Task: estimate the r2SCAN+rVV10 + spin-orbit coupling result for Mo_ad on free-standing ML 2H-MoSe₂ (remark: the same atoms are lower as another defect; such values missed their lab check).
Answer: (0/+1) level relative to the valence band maximum 0.72 eV, (0/+1) level's depth below the conduction band minimum 0.74 eV, Fermi-level position of the +1/0 charge-state transition, with the vacuum level as zero -4.76 eV, (−1/0) level relative to the valence band maximum 1.27 eV, (−1/0) level's depth below the conduction band minimum 0.19 eV and Fermi-level position of the 0/-1 charge-state transition, with the vacuum level as zero -4.21 eV